First-principles data

Within r²SCAN+U, orthorhombic Ni4Ta2O9 (nickel tantalum oxide) in Pbcn is found to have a largest site-resolved magnetic moment of 1.68 μ_B, a volume magnetization μ0M of 0.00 T and an energetic preference for ferromagnetism over the lowest-lying alternative ordering of -13 meV per magnetic atom.
orthorhombic Li-Ni compound LiNi3 in Imm2 was studied in r2SCAN, where its largest site-resolved magnetic moment equals 0.65 μ_B, its volume magnetization μ0M equals 0.46 T, its abs((N_↑ − N_↓)/(N_↑ + N_↓)) at EF equals 55 % and its energetic preference for ferromagnetism over the lowest-lying alternative ordering equals 40 meV per magnetic atom.
monoclinic Li2Ba3Fe4As6 (lithium barium iron arsenide) in C2/m was studied in r2SCAN, where its largest site-resolved magnetic moment equals 3.22 μ_B, its volume magnetization μ0M equals 0.00 T and its energetic preference for ferromagnetism over the lowest-lying alternative ordering equals -334 meV per magnetic atom.
monoclinic CsMnGaF7 (cesium manganese gallium fluoride) in C2 was studied in r²SCANh, where its largest site-resolved magnetic moment equals 3.27 μ_B and its volume magnetization μ0M equals 0.31 T.
Within r2SCAN, monoclinic Fe3Al2B2 (iron aluminum boride) in P2/m is found to have a largest site-resolved magnetic moment of 1.84 μ_B, a volume magnetization μ0M of 0.00 T, an abs((N_↑ − N_↓)/(N_↑ + N_↓)) at EF of 0.00 % and an energetic preference for ferromagnetism over the lowest-lying alternative ordering of -67 meV per magnetic atom.
Within r2SCAN, Sc3FeC4 in Immm is found to have a largest site-resolved magnetic moment of 2.13 μ_B, a volume magnetization μ0M of 0.00 T, an abs((N_↑ − N_↓)/(N_↑ + N_↓)) at EF of 0.00 % and an energetic preference for ferromagnetism over the lowest-lying alternative ordering of -23 meV per magnetic atom.
monoclinic Mo7N8 (molybdenum nitride) in P2/m was studied in r2SCAN, where its largest site-resolved magnetic moment equals 0.89 μ_B, its volume magnetization μ0M equals 0.00 T, its abs((N_↑ − N_↓)/(N_↑ + N_↓)) at EF equals 0.00 % and its energetic preference for ferromagnetism over the lowest-lying alternative ordering equals -67 meV per magnetic atom.
Within r2SCAN, rhombohedral Na3AgGaVO4 in R3m is found to have a largest site-resolved magnetic moment of 1.57 μ_B, a volume magnetization μ0M of 0.00 T, an abs((N_↑ − N_↓)/(N_↑ + N_↓)) at EF of 0.00 % and an energetic preference for ferromagnetism over the lowest-lying alternative ordering of -52 meV per magnetic atom.